Calculated properties

[DFT (LDA)] trigonal Ag3O (P-31m): density of states within about 0.4 eV of the Fermi energy = 0.224 states/eV per atom
[r2SCAN+D3(BJ)] tetragonal YSi3 (I4/mmm), cadmium replacing yttrium (site 2 of 2), 1 out of 8 (remark: doubtful): substitution energy = 3.50 eV